Calculated properties

crystal; space group; system; method; result
monoclinic Hg2 Mg1 Te3(0 1 0) surface; No. 9; 6.9 Å thick film; r²SCAN+D3(BJ); IP 5.21 eV
Zn2AlTe4; P-42m; Pb substituting for Al, 1 in 4; r²SCAN; electronic density of states near the Fermi level (within about 0.4 eV) 0.532 states/eV per atom
hexagonal Hf1 N1; No. 194; Cl at the N position, site fraction 1/16; rev-vdW-DF2; electronic density of states near the Fermi level (within about 0.4 eV) 0.235 states/eV per atom
Sc2CrF8; C2/m; -; GGA-PBEsol; lowest ω_opt(Γ) (< 0 if imaginary) 89.49 cm^-1
tetragonal Ca5 Mg1(1 1 0) surface; No. 123; 8.4 Å thick film; GGA-PBEsol; electronic density of states near the Fermi level (within about 0.2 eV) 1.243 states/eV per atom
fergusonite YNbO4; -; Hf at the Y position, site fraction 1/8; r²SCAN+D3(BJ); "total spin moment per cell 1 Bohr magnetons; maximum spin magnetic moment on a single atom 0.211 Bohr magnetons"
orthorhombic Hf2 Mo1 Pt1 Si2; No. 31; -; HSE; calculated bandgap energy 0.00 eV
tetragonal Ag3 Al4 In1 La2; No. 115; -; TM; electronic density of states near the Fermi level (within about 0.4 eV) 0.468 states/eV per atom